First-principles data

HSE06 gives orthorhombic KMgCl3 a calculated band gap of 6.56 eV.

HSE06 gives MgZnSn2As4 in I-4, tetragonal a calculated band gap of 0.98 eV.

r2SCAN predicts that MnCo10B3 in Fm-3m has a calculated band gap of 0.00 eV.

r2SCAN predicts that La3RhSe2 in I4/mmm has a calculated band gap of 0.00 eV.

HSE06 gives Tl3TaSe2S2 in P-421m, tetragonal a calculated band gap of 2.99 eV.

PBEsol gives TaO in Pm-3m a calculated band gap of 0.00 eV.

HSE06 gives HgGa4Sb4Te in R3m a calculated band gap of 0.57 eV.

r2SCAN predicts that Li8Te2O9 in P-1, triclinic has a calculated band gap of 3.76 eV.

HSE06 predicts that Ba16Cu32O31S in Imm2, orthorhombic has a calculated band gap of 2.60 eV.

r2SCAN+rVV10 gives NaLi2LaBi2 in P-3m1, trigonal a calculated band gap of 0.49 eV.

DD-RSH-CAM with spin-orbit coupling predicts that AsS2 in P21, monoclinic has a calculated band gap of 2.27 eV.

HSE06 gives BaAl2O4 in P212121, orthorhombic a calculated band gap of 5.74 eV. Experimentally, BaAl2O4 (P63) has a band gap of 5.8 eV (approximate).